Calculated properties

Calculations on Ti2NiPtSn2 (space group Pm) with r2SCAN yield a shear modulus of elasticity of 67.6 GPa, an elastic modulus of 175 GPa, a Poisson's coefficient ν of 0.30, a density ρ of 8.78 g/cm3, a bulk modulus B of 143 GPa and a universal anisotropy index A^U of 0.02. Calculations on FeCoAl2 (space group P4/mmm) with r2SCAN yield a shear modulus of elasticity of 107 GPa, an elastic modulus of 260 GPa, a Poisson's coefficient ν of 0.22, a density ρ of 5.86 g/cm3, a bulk modulus B of 152 GPa and a universal anisotropy index A^U of 0.32. Calculations on TiVRh (space group Cmmm) with r2SCAN yield a shear modulus of elasticity of 79.5 GPa, an elastic modulus of 206 GPa, a Poisson's coefficient ν of 0.30, a density ρ of 7.76 g/cm3, a bulk modulus B of 169 GPa and a universal anisotropy index A^U of 0.25. With r2SCAN, we obtain for Ti₅PtSb₂ (space group I4/mcm, No. 140) a shear modulus of elasticity of 66.0 GPa, an elastic modulus of 170 GPa, a Poisson's coefficient ν of 0.29, a density ρ of 7.85 g/cm3, a bulk modulus B of 133 GPa and a universal anisotropy index A^U of 0.39. Calculations on Cu2F5 (space group C2/c) with r2SCAN yield a shear modulus of elasticity of 37.6 GPa, an elastic modulus of 95.7 GPa, a Poisson's coefficient ν of 0.27, a density ρ of 4.76 g/cm3, a bulk modulus B of 67.5 GPa and a universal anisotropy index A^U of 1.4. Calculations on Zr₂MoZn (space group P4/mmm, No. 123) with r2SCAN yield a shear modulus of elasticity of 33.4 GPa, an elastic modulus of 91.9 GPa, a Poisson's coefficient ν of 0.38, a density ρ of 7.66 g/cm3, a bulk modulus B of 121 GPa and a universal anisotropy index A^U of 1.3. Calculations on La4GeAsSe2 (space group P2/m) with r2SCAN+rVV10 yield a shear modulus of elasticity of 40.6 GPa, an elastic modulus of 102 GPa, a Poisson's coefficient ν of 0.25, a density ρ of 6.11 g/cm3, a bulk modulus B of 69.0 GPa and a universal anisotropy index A^U of 1.2. With r2SCAN, we obtain for Yb₂Tl (space group Pnma, No. 62) a shear modulus of elasticity of 19.8 GPa, an elastic modulus of 50.3 GPa, a Poisson's coefficient ν of 0.27, a density ρ of 10.4 g/cm3, a bulk modulus B of 34.7 GPa and a universal anisotropy index A^U of 0.48.